Calculated properties

Ga2S3 (digallium trisulfide) (space group Cm); r2SCAN+rVV10 and r2SCAN; elastic constant (C11): 29.1 GPa; elastic constant (C12): 18.6 GPa; elastic constant (C13): 18.3 GPa; elastic constant (C22): 107 GPa; elastic constant (C23): 10.7 GPa; elastic constant (C33): 60.0 GPa
RuSeS (space group Pmn2_1); DFT-r2SCAN; elastic constant (C11): 274 GPa; elastic constant (C12): 125 GPa; elastic constant (C13): 63.3 GPa; elastic constant (C22): 250 GPa; elastic constant (C23): 63.9 GPa; elastic constant (C33): 367 GPa
COS (carbonyl sulphide) (space group R3m); r2SCAN+rVV10 and r2SCAN; elastic constant (C11): 12.8 GPa; elastic constant (C12): 5.5 GPa; elastic constant (C13): 1.0 GPa; elastic constant (C33): 33.2 GPa; elastic constant (C44): 2.5 GPa; elastic constant (C14): -0.5 GPa
CaCu2SnS4 (space group I-42m); DFT-r2SCAN; elastic constant (C11): 86.2 GPa; elastic constant (C12): 62.9 GPa; elastic constant (C13): 56.4 GPa; elastic constant (C33): 62.2 GPa; elastic constant (C44): 18.6 GPa; elastic constant (C66): 21.5 GPa